crystal	symmetry	system	theory	remark	result
Mn$_2$SrSb$_2$	P-3m1, no. 164	biaxial ε$_∥$ = -1%, (0001) plane	r2SCAN	not the ground state; doubtful: it relaxed to a cell whose proportions differ from the given one's by over 8%	electronic DOS in a window of about ±0.2 eV centered on the Fermi energy 0.267 states/eV per atom; spin polarization near the Fermi level -58.27 %; largest local magnetic moment (spin contribution) 4.564 Bohr magnetons; E$_{strained}$ − E$_{unstrained}$ 1.841 meV per atom; mean in-plane stress (negative in compression) -0.978 GPa
1T-PtSe2	P-3m1	+2.25% shear strain between [11-20] and [0001]	optB88-vdW	-	electronic DOS in a window of about ±0.2 eV centered on the Fermi energy 0.195 states/eV per atom; mean magnitude of the group velocity on the Fermi surface 3.511 10⁵ m/s; E$_{strained}$ − E$_{unstrained}$ 0.761 meV per atom; τ$_{shear}$ 0.475 GPa
Sc$_2$Se	I4/mmm, no. 139	-	HSE06	-	electronic DOS in a window of about ±0.2 eV centered on the Fermi energy 0.638 states/eV per atom
Ga$_2$Mo$_3$TiC$_2$	P3m1, no. 156	-	r2SCAN	-	electronic DOS in a window of about ±0.2 eV centered on the Fermi energy 0.421 states/eV per atom
ZnPd$_2$Sc$_2$	Immm, no. 71	-	optB88-vdW	-	electronic DOS in a window of about ±0.2 eV centered on the Fermi energy 0.722 states/eV per atom
InMg$_3$Ni$_2$Rh$_2$	Fmmm, no. 69	+3% (100) biaxial strain, out-of-plane dimension fixed	r2SCAN+rVV10	-	electronic DOS in a window of about ±0.2 eV centered on the Fermi energy 0.245 states/eV per atom; E$_{strained}$ − E$_{unstrained}$ 21.96 meV per atom; mean in-plane stress (negative in compression) 7.583 GPa
La4AlGa3	Cm	-2% biaxial strain in the (001) plane	HSE06	-	electronic DOS in a window of about ±0.2 eV centered on the Fermi energy 0.656 states/eV per atom; E$_{strained}$ − E$_{unstrained}$ 6.786 meV per atom; mean in-plane stress (negative in compression) -1.758 GPa
Al$_2$Ru$_3$Ti	Cmmm, no. 65	-	PBEsol	-	electronic DOS in a window of about ±0.2 eV centered on the Fermi energy 0.736 states/eV per atom; G$_{VRH}$ 107.2 GPa; Hill-averaged Young's modulus 277.6 GPa; Drude plasma energy ħω_p averaged over directions 5.211 eV; direction-averaged resistivity scaling figure of merit (ρ$_{0λ}$) 9.177 10⁻¹⁶ Ω m²; VRH Poisson's ratio 0.294
SnLu$_2$Se	R-3m, no. 166	-	LDA (VWN)	-	electronic DOS in a window of about ±0.2 eV centered on the Fermi energy 0.420 states/eV per atom; mean magnitude of the group velocity on the Fermi surface 4.268 10⁵ m/s
InNiZnSc	F-43m, no. 216	-	HSE06	-	electronic DOS in a window of about ±0.2 eV centered on the Fermi energy 0.346 states/eV per atom; mean magnitude of the group velocity on the Fermi surface 6.240 10⁵ m/s; G$_{VRH}$ 43.64 GPa; Hill-averaged Young's modulus 114.7 GPa; elastic stiffness constant C$_{11}$ 131.0 GPa; elastic stiffness constant C$_{12}$ 88.23 GPa
Sn$_4$CuPd$_2$	R-3m, no. 166	at p = 4 GPa	r2SCAN+SOC	-	electronic DOS in a window of about ±0.2 eV centered on the Fermi energy 0.329 states/eV per atom
TiAl3-type InPd$_3$	I4/mmm, no. 139	-	r2SCAN-L	-	electronic DOS in a window of about ±0.2 eV centered on the Fermi energy 0.397 states/eV per atom; mean magnitude of the group velocity on the Fermi surface 6.638 10⁵ m/s
InCuLa$_4$	P4/mmm, no. 123	-	rev-vdW-DF2	doubtful	electronic DOS in a window of about ±0.2 eV centered on the Fermi energy 1.349 states/eV per atom
Al$_3$NiPd$_2$	P4/mmm, no. 123	-	HSE12s	-	electronic DOS in a window of about ±0.2 eV centered on the Fermi energy 0.263 states/eV per atom
Ag$_3$Au$_2$	R-3m, no. 166	-	PBEsol	-	electronic DOS in a window of about ±0.2 eV centered on the Fermi energy 0.271 states/eV per atom; G$_{VRH}$ 33.75 GPa; Hill-averaged Young's modulus 93.85 GPa; elastic stiffness constant C$_{11}$ 205.7 GPa; elastic stiffness constant C$_{12}$ 123.8 GPa; elastic stiffness constant C$_{13}$ 104.2 GPa
YAl2Ge2	P-3m1	-	r2SCAN	-	electronic DOS in a window of about ±0.2 eV centered on the Fermi energy 0.299 states/eV per atom